Calculated properties

1. Mn2 O6 Zn1 [P-31m], neutral vacancy on the manganese sublattice, 27 atoms per supercell: MS-PBEl N(E) within ~0.4 eV of E_F 0.305 states/eV per atom, spin polarization around the Fermi energy 98.04 %, total spin magnetic moment of the cell 5 μ_B, highest spin magnetic moment among all atomic sites 2.491 μ_B
2. B1 Hf4 In2 N1 [P-3m1], selenium incorporated on the boron sublattice, 1 out of 4: hybrid DFT (HSE06) N(E) within ~0.4 eV of E_F 0.290 states/eV per atom
3. Sc4 Se1 Te4 [C2/m], bromine incorporated on the tellurium sublattice (5-fold site), 1 out of 12: DFT (PBEsol) N(E) within ~0.4 eV of E_F 0.455 states/eV per atom
4. Ir1 La4 Pd1 Te2 [P2/m], neutral vacancy on the iridium sublattice, 32 atoms per supercell: r2SCAN+SOC N(E) within ~0.4 eV of E_F 0.689 states/eV per atom
5. Bi3 Sb1 Sn3 [P-1], aluminum incorporated on the tin sublattice (site 2 of 3), 8.33% Al substitution: TM N(E) within ~0.4 eV of E_F 0.532 states/eV per atom
6. WCo5PtAl [Amm2]: DFT (PBEsol) N(E) within ~0.4 eV of E_F 1.184 states/eV per atom, spin polarization around the Fermi energy -22.71 %, highest spin magnetic moment among all atomic sites 0.732 μ_B
7. 1T-ZrTe2 [P-3m1], Ga substituting for Zr, 25% Ga: GAM N(E) within ~0.4 eV of E_F 0.444 states/eV per atom
8. Hf1 P3 Y2 [I4/mmm]: MS-PBEl N(E) within ~0.4 eV of E_F 0.256 states/eV per atom
9. Nb2Cu3Si [P63/mmc], Cr substituting for Nb, 1 in 12: hybrid DFT (HSE06) N(E) within ~0.4 eV of E_F 0.469 states/eV per atom, spin polarization around the Fermi energy -5.77 %, total spin magnetic moment of the cell 4.108 μ_B, highest spin magnetic moment among all atomic sites 3.918 μ_B
10. HfIn2 [P4/mmm]: DFT (PBEsol) N(E) within ~0.4 eV of E_F 0.681 states/eV per atom
11. Ag2 Al1 Cu2 [P3m1], neutral vacancy on the silver sublattice (next to 6 Ag and 6 Cu), 40 atoms per supercell: hybrid DFT (HSE06) N(E) within ~0.4 eV of E_F 0.227 states/eV per atom
12. Al3 Ni2 Sc1 [P63/mmc], neutral vacancy on the aluminum sublattice (4-fold site), 48 atoms per supercell: MVS N(E) within ~0.4 eV of E_F 0.377 states/eV per atom